Computed values

At the r2SCAN+rVV10 level, GaCl3 adsorbed on Si(111), with one H on each top Si atom (coverage 0.87 per nm², intact) shows a shortest bond from adsorbate Ga to surface H of 1.85 Å and a largest change in Ga-Cl bond length on adsorption of 0.027 Å.